compound & space group & theory & calculated bandgap [eV] \\
\hline
Y4As3Bi & Cmmm & MS-PBEl & 0.00 \\
lanthanum molybdenum nitride LaMoN3 & P2_1/m & GAM & 1.42 \\